the gas-phase dissociative electron attachment e⁻ + GaCl(NMe2) → Ga(NMe2) + Cl⁻
functional: r²SCAN-D4//ωB97X-D3(BJ)
remark: not checked against measurements
thermochemical threshold energy at 0 K: -0.91 eV

amorphous Al2O3 with 7.2×10¹⁴ OH/cm², reaction HfCpCl3 → Hf(C5H5)Cl2* + Cl* (with one of the surface's OH pulled off it and onto the Hf in the product's settled form; HfCpCl3 = trichloro(cyclopentadienyl)hafnium), in-plane cell area 1.11 nm²
functional: rev-vdW-DF2//r²SCAN+rVV10
remark: r2SCAN+rVV10 missed its lab check on barriers; one patch of a glass that a learned potential made; other bonds change too; the saddle may be that of another motion; the slab has a lower form
transition-state energy (relative to the separated reactants): -0.65 eV

isolated C⁰–Rb⁰ atom pair, lowest-energy electronic solution found
functional: scalar-relativistic r²SCAN
energy of the next electron configuration found above the lowest (0.7 Å apart): 0.92 eV
energy of the next electron configuration found above the lowest (1.8 Å apart): 0.07 eV
energy of the next electron configuration found above the lowest (2 Å apart): 0.82 eV

fluorine-passivated Si(100)-2×1 surface with a single F on every dimer atom, C atom (in C2H5; bonded to 3 H and C) of reacted GaEt3 (split into C4H10FGa (with F from the slab, with no bond to the surface) and C2H5 (on Si)), surface coverage 0.85 nm⁻²
functional: PBEsol ΔSCF on r²SCAN+rVV10 geometries
remark: its lab check passed, but had no case like this; other products may be lower
core-level C 1s binding energy (from the vacuum level of the adsorbate-free surface, calibrated to one measured line): 290.48 eV

Ta(NtBu)(NEt2)3 adsorbed on bare bixbyite Y2O3(111), molecular adsorption, coverage 0.52 nm⁻²
functional: r²SCAN+rVV10
shortest bond from adsorbate N to surface Y: 2.51 Å
shortest bond from adsorbate Ta to surface O: 2.19 Å
largest change in Ta-N bond length on adsorption: 0.185 Å
largest change in C-H bond length on adsorption: 0.022 Å
largest change in C-N bond length on adsorption: 0.022 Å

amorphous mixed oxide of indium, gallium and zinc in the atomic proportions 5:1:3, Zn atom (bonded to 4 O at 1.94 to 2.24 Å), pristine structure from quench run 4
functional: r²SCAN with semicore states
remark: such values missed their lab check; a learned potential made the glass
quadrupole coupling C_Q of ⁶⁷Zn: 26.1 MHz

glassy AlN, one Ne atom, deepest energy well in a single cell, centered 2.34 Å from the closest atom of the undisturbed matrix, with a closest contact of 2.41 Å between Ne and Al
functional: PBE0-D3(BJ) on r²SCAN+rVV10 geometries
remark: not checked against measurements; a learned potential made the glass
solution energy (from the free gas, negative if bound): 1.27 eV

substitutional As at the Nb site 3.3 Å below the Si-terminated NbSi2(10-12) surface
functional: BEEF-vdW on rescaled rev-vdW-DF2 geometries
remark: the same calculation in rev-vdW-DF2 missed its lab check on pure metals; metastable, as a structure with a displaced host atom lies lower; reference state: metastable, as a structure with a displaced host atom lies lower
segregation energy (from the like site 4.1 Å deep, negative if this site is favored): -0.29 eV

substitutional In at a top-layer Al site of the Al/Ni-terminated NiAl(110) surface
functional: rev-vdW-DF2
remark: this method missed its lab check on pure metals
substitution energy (In taken from gaseous InH3 minus 3/2 H2, Al returned to solid Al): -1.81 eV
segregation energy (from the like site 4.2 Å deep, negative if this site is favored): -1.23 eV

Al(CH3)2ClF* → Al(CH3)2Cl* + F* on Al/Rh-terminated RhAl(110)
functional: rev-vdW-DF2
remark: this method puts whole depositions too far uphill
reaction energy (each species adsorbed separately): 0.38 eV

HfO2:Ca (3.12 cat%) in the monoclinic P21/c phase with compensating V_O on 1.56% of sites, coherent with the (111) plane of the polar phase at +1% biaxial strain, in its own most stable orientation, one SQS supercell (Hf31CaO63)
functional: r²SCAN+rVV10
remark: not checked against measurements
energy relative to the polar Pca21 film: 29.2 meV per formula unit

the aqueous cleavage of the Si-N bond of Si(NH2)(OH)2-NH2 (a cluster model of silicon nitride) by HF2⁻, 3 further explicit waters, etchant at 1 mol/L, associative path
functional: ωB97M-V/SMD//B3LYP-D4
remark: this method missed its lab check; ωB97M-V's Si-N barriers are far below those from measured etch rates
Gibbs energy barrier at 25 °C (largest rise from the reactants or any minimum reached first): 38.1 kJ/mol
log10 of the Eyring rate per bond in s⁻¹ (25 °C, 1 mol/L of etchant): 6.1
log10 of the second-order Eyring rate constant per bond in L mol⁻¹ s⁻¹ (25 °C, dilute limit): 6.1

nitrogen at the coincidence-lattice interface of copper (111) with the titanium-terminated (111) face of TiN, solute at its lowest-energy site, one per 0.66 nm², with TiN strained -2.4% and -2.4% to fit a 4:3 surface-cell match at 30° rotation
functional: r2SCAN meta-GGA
remark: an idealized interface, with no sites tried inside the TiN
shortest N-Cu distance from the solute: 1.98 Å
shortest N-Ti distance from the solute: 2.03 Å
Bader charge of the N solute: -1.55 e
Voronoi volume of the N solute: 8.3 Å³

PO* → O* + P* on the Si-terminated PtSi(011) surface (b < a < c setting)
functional: RPBE//rev-vdW-DF2
remark: not checked against measurements; the surface itself rearranges
reaction energy (each species adsorbed separately): 0.68 eV

a 4-atom In cluster on Ru(0001), unreacted with the surface
functional: DFT (PBEsol)
remark: the same calculation in r2SCAN+rVV10 missed its lab check; a larger cell may hold a lower, longer shape
energy of the heaped or upright form less the flat-lying form: 1.15 eV

an interstitial N2 molecule in amorphous In-Ga oxide (In:Ga = 1:1), charge 0, as an N2 molecule, with N bonded to no metal, and N bonded to no metal
functional: r2SCAN meta-GGA
remark: a learned potential made the glass
N-N bond length: 1.095 Å
highest harmonic wavenumber of the defect's atoms, with the host held: 2369 cm-1
mean Bader charge of that N: -0.06 e

midpoint configuration between AbC AcB and AbC BaC in antiparallel-stacked bilayer SnSe2, biaxial strain ε = +2%, site order: bottom to top, uppercase = anion
functional: r²SCAN+rVV10
remark: not checked against measurements
energy relative to AbC AcB stacking: 23.08 meV per unit cell
interlayer spacing between the facing atomic planes: 3.200 Å

interstitial H near the interface of HfO2/SiO2 on Si0.75Ge0.25(001) strained to Si, 0.4 Å into the Si0.75Ge0.25 from interface 4, the lower (001) face of Si0.75Ge0.25 against SiO2, bonded to 2 Si at charge +1, bonded to 1 Si at charge -1
functional: HSE06 hybrid DFT
remark: one site in one model; a metastable level; this method missed its lab check
transition level above valence band of Si0.75Ge0.25 (+1/0): 0.72 eV
transition level below conduction band of Si0.75Ge0.25 (+1/0): 0.19 eV
transition level above valence band of amorphous HfO2 (+1/0): 4.22 eV
transition level below conduction band of amorphous HfO2 (+1/0): 1.33 eV
transition level above valence band of amorphous SiO2 (+1/0): 4.79 eV
transition level below conduction band of amorphous SiO2 (+1/0): 2.68 eV

amorphous TiO2 with 4.1×10¹⁴ OH/cm², reaction O-H* + Hf(NMe2)4 → O-Hf(NMe2)3* + HNMe2 (Hf(NMe2)4 = tetrakis(dimethylamido)hafnium) at a full inhibitor layer of trimethoxy(propyl)silane (bound by Si(nPr)(OMe)3 + H* → SiC5H13O2* + CH4O; 2.0 per nm²), in-plane cell area 1.46 nm²
functional: rev-vdW-DF2//r²SCAN+rVV10
remark: not checked against measurements; from a constrained structure, not a true saddle; one patch of a glass that a learned potential made; other bonds change too; the top may be a constrained point on the way into the layer
transition-state energy (relative to the separated reactants): -0.11 eV
activation barrier (from the adsorbed state): 0.69 eV
shift of the transition-state energy by the inhibitor (inhibited less uninhibited surface, each at its best site): 1.65 eV

CNH* → NH* + C* on the Si/Ti-terminated C54-TiSi2(131) surface (a < b < c)
functional: optB88-vdW//rev-vdW-DF2
remark: the same calculation in rev-vdW-DF2 missed its lab check
activation barrier from the adsorbed reactant: 1.20 eV

orthorhombic La1 Ni5 P3 in No. 63, after r2SCAN structural relaxation, unit cell with a < c < b
functional: LAK
ballistic conductance per area (across the (001) plane): 0.367 ×10¹⁵ S/m²
ballistic conductance per area (across the (100) plane): 0.463 ×10¹⁵ S/m²
ballistic conductance per area (across the (010) plane): 0.364 ×10¹⁵ S/m²
ballistic conductance per area (across the (110) plane): 0.459 ×10¹⁵ S/m²
ballistic conductance per area (across the (101) plane): 0.464 ×10¹⁵ S/m²
ballistic conductance per area (across the (011) plane): 0.387 ×10¹⁵ S/m²

polar orthorhombic (Pca21) Hf0.5Zr0.5O2 with Gd on 6.25% of the cation sites and compensating vacancies on 1.56% of the O sites, (001) film at +3% biaxial strain, one quasi-random Hf15Zr15Gd2O63 cell, single domain, axis 1 the long one and 3 along the polarization as counted from fluorite
functional: DFT-LDA
remark: not checked against measurements
piezoelectric constant d33,f of a clamped film (along its normal): -7.49 pm/V

unsupported 6-cation-layer (001) slab cleaved from ferroelectric o-HfO2 (Pca21), polar axis along c, uptake of 1 H2O per face per 26 Å² cell, face polarity as cut
functional: r²SCAN+rVV10
remark: not checked against measurements; the film left that phase as it relaxed, and what it became depends on the search
excess energy per surface area (mean of both faces, relative to the crystal and free H2O at 0 K): 0.975 J/m²
energy relative to the bulk monoclinic (P21/c) phase and free H2O at 0 K: 310.6 meV per cation

amorphous SiO2 with 4.1×10¹⁴ OH/cm², reaction O-H* + MoF6 → O-MoF5* + HF at a full inhibitor layer of bis(dimethylamino)dimethylsilane (bound by SiMe2(NMe2)2 + H* → SiC4H12N* + C2H7N; 2.1 per nm²), less one molecule per cell,, 1.45 nm² periodic slab, gas held at 10 Pa
functional: transition-state theory on r²SCAN+rVV10
remark: not checked against measurements; one patch of a glass that a learned potential made; the reference layer relaxed to a lower form; the slab has a lower form; with estimated vibrations
log10 of the reverse rate constant in s⁻¹ (400 °C): 7.4
log10 of the reaction probability per collision (400 °C): -7.1